clean α-Al2O3(0001), surface Al atom (bonded to 3 O, and to N of the adsorbate; 0.3 Å above the adsorbate-free surface's top heavy atom) beside intact adsorbed HNMe2, coverage 0.73 per nm² by r2SCAN on r2SCAN+rVV10 geometries -> Bader charge of Al (ground state) 2.46 e, Bader charge of Al (with the core hole, counting its charge) 2.94 e